DFT results

crystal  system  method  remark  shortest bond length between an In atom of the adsorbate and an W atom of the surface [Å]  shortest bond length between an C atom of the adsorbate and an W atom of the surface [Å]  shortest bond length between an H atom of the adsorbate and an W atom of the surface [Å]
InMe3 adsorbed on bare tetragonal W2N(001), of the β-Mo2N type  coverage 0.68 per nm², reacted: split into InCH3 (on W) and 2 × CH3 (on W), 2 In-C bonds opened  r²SCAN+rVV10  the surface is metastable, as it has a lower form  2.87  2.17  2.03